Simulation summary

When α-VO(TeO3) is calculated with r2SCAN+U, the magnetic moment is 0.17 μB per atom. When Cu_i in 4H-silicon carbide is calculated with DD-RSH-CAM, the transition level above valence band (+1/0) is 3.31 eV and the transition level below conduction band (+1/0) is 0.05 eV.